First-principles data

SnTiBa2O6 [No. 25]
functional: LDA+U
remark: doubtful
atomic volume: 13.1 Å³/atom

Zn2Cd4MgTe7 [No. 44]
functional: PET-MAD-S 1.6 (machine-learned potential)
softest optical mode frequency at q = 0 (negative if unstable): 24.20 1/cm